First-principles data

strontium metasilicate [Pm-3m], Ta_Sr, 1/7 substitution by r²SCAN -> avg. dopant–NN distance (12 neighbors) 2.532 angstrom, ΔV_atom/V_atom 1.914 %
Sr3CaZn2, (110) film, about 8 Å thick, with Y for the outermost Ca by GGA-PBEsol -> average nearest-neighbour interatomic distance 3.132 angstrom, z_max − z_min of the atomic positions 5.828 angstrom, minimum distance d_min from a substitution site to any atom in the rest of the slab 2.859 angstrom
LaYAu4 [P4/mmm] by HSE -> calculated energy gap 0.00 eV
ZrTiSi [I4/mmm], (001) surface, film 22.0 angstroms in thickness by HSE -> density of electronic states g(E) within roughly 0.2 eV on either side of the Fermi level 0.763 states/eV per atom
B20 NiSi [P213], Rh substituting for Si, 1 in 16 by SCAN+rVV10 -> density of electronic states g(E) within roughly 0.4 eV on either side of the Fermi level 0.323 states/eV per atom
Cd2Hg4Se5S [P1] by MACE-MPA-0+D3(BJ) (machine-learned potential) -> VRH shear modulus G 10.62 GPa, VRH-averaged elastic modulus E 29.56 GPa, maximum zone-centre vibrational frequency of the computational cell 242.8 1/cm, CdHg2Se3–CdHg2S3 mixing energy (Cc endmembers as reference) 2.604 meV per atom, isotropic Poisson ratio (VRH) 0.391, isotropic aggregate V_P 2.920 km s⁻¹
Pt4AuSn [P2_1/m] by r²SCAN -> E_f -0.18 eV per atom
Au3In3BiSb2 [P3m1], Pt_Au (next to 4 In and 4 Sb), 1/12 substitution by r2SCAN-L (remark: doubtful) -> density of electronic states g(E) within roughly 0.4 eV on either side of the Fermi level 0.425 states/eV per atom
GeSe2 [I-42d], C substituting for Ge, 1 in 10 by HSE -> ΔE_sub 3.40 eV
Zr6Ga2Al, (10-10) thin film, thickness: approx. 13 Å, indexing: ordered cell by HSE -> calculated energy gap 0.00 eV
InAl5 [P4/mmm], Si_Al (site 1 of 3), 1/20 substitution by DFT-LDA (remark: doubtful: it includes the strain energy of another functional's geometry) -> ΔE_sub 0.20 eV
ZnSnGeO5 [C2/c] by rigid-ion Morse (force field) -> atomic volume 13.0 Å^3/atom
Ni9InSb2 [P4/mmm], Ga_In, 1/4 substitution by GGA-PBEsol -> density of electronic states g(E) within roughly 0.4 eV on either side of the Fermi level 0.660 states/eV per atom
lutetium digermanate [C2/m], N_O (site 3 of 3), 1/21 substitution by GGA-PBEsol -> ΔE_sub 5.03 eV
AcBr2I [Cmcm], (001) surface, film 9.5 angstroms in thickness by r²SCAN -> E_surf 0.17 J/m^2
AuAg2In [I4/mmm], (100) surface, film 8.2 angstroms in thickness by GGA-PBEsol -> WF 4.49 eV
Y2Sb [P4/nmm], (100) surface, film 6.6 angstroms in thickness by HISS+SOC -> calculated energy gap 0.00 eV
AcZnPO [R-3m], H_i^0, calculated in a cell of 32 atoms by DFT-LDA -> calculated largest eigenvalue gap in the neighborhood of the Fermi level 0.593 eV, calculated HOMO-LUMO gap 0.000 eV
AgCN4H4 [P-1], v_H^0 (site 3 of 4), calculated in a cell of 40 atoms by r2SCAN+D3(BJ) -> net μ_spin per cell 1 Bohr magnetons
NbRu2RhAl2 [P4mm], (110) surface, film 4.3 angstroms in thickness by GGA-PBEsol -> E_surf 2.37 J/m^2
La2Au2Al [P4/mbm], v_Au^0, calculated in a cell of 30 atoms by r²SCAN -> mean outward NN displacement Δr around the defect -0.018 angstrom, largest displacement of a host atom 0.138 angstrom
AuSnBi [P3m1], Li_Sn, 1/9 substitution by GGA-PBEsol (remark: doubtful: it relaxed to a cell whose proportions differ from the given one's by over 8%) -> density of electronic states g(E) within roughly 0.4 eV on either side of the Fermi level 0.502 states/eV per atom
FePd8CuNi [Cm] by HSE12s (remark: doubtful: it includes the strain energy of another functional's geometry) -> FePd8Cu2–FePd8Ni2 mixing energy (C2/m endmembers as reference) -6.100 meV per atom
YbCoIn5 [P4/mmm], v_Co^0, calculated in a cell of 28 atoms by GGA-PBEsol (remark: doubtful: the average over energy may be far from the value at the Fermi level itself, and can even change the other way) -> density of electronic states g(E) within roughly 0.4 eV on either side of the Fermi level 1.408 states/eV per atom
digallium tetrabromide, (001) thin film, roughly 10 Å in thickness, outermost Br sites occupied by Cl by rev-vdW-DF2 -> calculated energy gap 3.06 eV
ordered NbPd2In0.5Ga0.5 [Pmmm], Zn_Pd, 1/16 substitution by HSE -> density of electronic states g(E) within roughly 0.4 eV on either side of the Fermi level 0.516 states/eV per atom
Cs2SnCl4Br2 [I4/mmm] by PET-MAD-S 1.6 (machine-learned potential) -> lowest optical phonon frequency at Γ (imaginary shown as negative) 37.26 1/cm
ZrW4Mo5 [P4/mmm], (110) surface, film 8.9 angstroms in thickness by vdW-DF3-opt2 -> density of electronic states g(E) within roughly 0.2 eV on either side of the Fermi level 0.798 states/eV per atom
CsNaTlBi [R3m] by GGA-PBEsol (remark: doubtful: the gap is so narrow that the bands may be inverted) -> directionally averaged hole effective mass (harmonic mean) 0.322 mₑ
alpha-dilithium oxide, Fe_Li, 1/32 substitution by r2SCAN+rVV10 -> net μ_spin per cell 3 Bohr magnetons, maximum site-projected spin moment 2.468 Bohr magnetons
RuCuZn2, (110) thin film, roughly 8 Å in thickness, outermost Cu sites occupied by Ag by MGGAC -> WF 4.67 eV
BaSr2Au6 [P6/mmm], (10-10) surface, film 14.2 angstroms in thickness by N12 -> calculated energy gap 0.00 eV